Simulation summary

Task: estimate the r2SCAN molecular dynamics result for the recoil ejection of OSiF2(OH) from the surface of rearranged form of amorphous SiO2 with free OH, then modified (added HF: 5.5 per nm²) (kick along the outward normal to the group OSiF2(OH) as a whole, which has 1 O-Si bond to the surface and whose O lies 2.54 Å below the highest atom, 1.45 nm² cell at 0 K, one trajectory after a recoil of 14.4 eV) (remark: a learned potential made the glass).
Answer: max. displacement in the slab as the OSiF2(OH) group gets clear 3.88 Å

Task: estimate the DFT (r2SCAN) result for an In atom (neighbours O at 2.10, 2.19, 2.20, 2.26 and 2.30 Å; H at 1.80 Å; nearest metal Ga at 3.03 Å; 1.8 Å from the defect) at an O vacancy with one H 2.3 Å away (charge -1; as H on metal; the missing O was bonded to 1 In and 3 Ga; the metals nearest to the vacant site are Ga at 1.6 Å, Ga at 1.7 Å, Ga at 2.3 Å, In at 2.7 Å and Ga at 3.3 Å) in amorphous In-Ga-O with In:Ga = 1:2 (remark: such values missed their lab check, which had only other elements; a learned potential made the glass; metals trap two of the electrons, and in HSE06 such forms are almost never as stable as charge +1).
Answer: ¹¹⁵In NQCC (C_Q) -250 MHz and EFG tensor asymmetry 0.75